{"compound": "α-quartz SiO2(0001) with 9.7 F per nm² and adsorbed H2O", "system": "coverage 0.70 per nm², intact", "method": "r²SCAN+rVV10", "shortest H···F hydrogen-bond distance (adsorbate O-H donor) [angstrom]": 2.01, "largest change in d(O–H) from the free to the adsorbed molecule [angstrom]": 0.002}
{"compound": "SiMeCl3 adsorbed on hydroxylated α-Al2O3(0001), with 15.3 bridging OH per nm²", "system": "coverage 0.73 per nm², intact", "method": "r²SCAN+rVV10", "length of the shortest O-H···Cl H-bond, measured from the surface H atom to the acceptor [angstrom]": 2.58, "largest change in d(Si–Cl) from the free to the adsorbed molecule [angstrom]": 0.011, "largest change in d(Si–C) from the free to the adsorbed molecule [angstrom]": -0.008, "largest change in d(C–H) from the free to the adsorbed molecule [angstrom]": 0.002}
{"compound": "SiPh(OMe)3 adsorbed on Si(100)-(2×1), with one OH and one H on each dimer, and every OH on the same side of the row", "system": "coverage 0.42 per nm², intact", "method": "r²SCAN+rVV10", "closest H···O hydrogen-bonding contact, surface O-H as donor [angstrom]": 1.73, "largest change in d(C–O) from the free to the adsorbed molecule [angstrom]": 0.019, "largest change in d(Si–O) from the free to the adsorbed molecule [angstrom]": 0.013}
{"compound": "HBr adsorbed on fluorinated rutile SnO2(110) with 4.7 terminal and 4.7 bridging F per nm²", "system": "coverage 0.78 per nm², intact", "method": "r²SCAN+rVV10", "shortest H···F hydrogen-bond distance (adsorbate Br-H donor) [angstrom]": 1.99, "largest change in d(Br–H) from the free to the adsorbed molecule [angstrom]": 0.012}
{"compound": "H2O on an AlN(10-10) slab terminated by one NH2 per top Al atom and one H per top N atom", "system": "coverage 1.08 per nm², intact", "method": "r²SCAN+rVV10", "shortest H···N hydrogen-bond distance (adsorbate O-H donor) [angstrom]": 1.99, "largest change in d(O–H) from the free to the adsorbed molecule [angstrom]": 0.023}
{"compound": "SiMe3(NMe2) adsorbed on amorphous Si3N4 with 4.3 NH2 and 4.3 NH per nm²", "system": "coverage 0.86 per nm², intact", "method": "r²SCAN+rVV10", "remark": "one small patch, and a learned potential made the glass; the surface is metastable, as it has a lower form", "closest H···N hydrogen-bonding contact, surface N-H as donor [angstrom]": 2.11, "largest change in d(Si–N) from the free to the adsorbed molecule [angstrom]": 0.018}
{"compound": "MeOH adsorbed on 4H-SiC(0001), with one OH on each top Si atom", "system": "coverage 1.02 per nm², intact", "method": "r²SCAN+rVV10", "remark": "an idealized termination", "closest H···O hydrogen-bonding contact, surface O-H as donor [angstrom]": 1.62, "largest change in d(O–H) from the free to the adsorbed molecule [angstrom]": 0.013, "largest change in d(C–O) from the free to the adsorbed molecule [angstrom]": 0.006, "largest change in d(C–H) from the free to the adsorbed molecule [angstrom]": -0.003}